With HSE06, we obtain for the point defect Bi(Ge) in ZrGeSiN4 in No. 24 (site fraction 1/4) a calculated HOMO-LUMO gap of 0.000 eV. Calculations on the point defect Ge(P) in tavorite LiPVO4F (site fraction 1/4) with HSE06 yield a calculated HOMO-LUMO gap of 2.141 eV, a net spin magnetisation per cell of 7 Bohr magnetons and a largest atomic spin magnetic moment of 1.648 Bohr magnetons. Calculations on the point defect Mn(Li) in lithium niobite (LiNbO2) (with 25% manganese) with HSE06 yield a calculated HOMO-LUMO gap of 0.000 eV, a net spin magnetisation per cell of 4 Bohr magnetons and a largest atomic spin magnetic moment of 3.763 Bohr magnetons. Calculations on the point defect Hf(Nb) in NbRhCuIn in No. 216 (site fraction 1/8) with TM yield a calculated HOMO-LUMO gap of 0.000 eV. Calculations on the point defect Sb(S) (next to 1 Cr and 2 In) in a sheet of InCrS3 (site fraction 1/12) with HSE06 (remark: doubtful: the moment doesn't fit the electron count, so bands are partly filled on this k-mesh) yield a calculated HOMO-LUMO gap of 0.000 eV, a net spin magnetisation per cell of 12 Bohr magnetons and a largest atomic spin magnetic moment of 3.297 Bohr magnetons. Calculations on the point defect Cu(i)⁰ in BaFeS2O8 in No. 147 (cell size N_atoms = 36) with HISS yield a calculated HOMO-LUMO gap of 0.065 eV, a net spin magnetisation per cell of 11 Bohr magnetons and a largest atomic spin magnetic moment of 3.375 Bohr magnetons. With HSE06, we obtain for the point defect Li(Fe)⁰ in LiFeO3 in No. 148 (cell size N_atoms = 40) a calculated HOMO-LUMO gap of 0.790 eV, a net spin magnetisation per cell of 3 Bohr magnetons and a largest atomic spin magnetic moment of 2.769 Bohr magnetons. With HSE06+D3(BJ), we obtain for the point defect In(Cd) in CdSnZn2O4 in No. 6 (site fraction 1/4) a calculated HOMO-LUMO gap of 0.000 eV.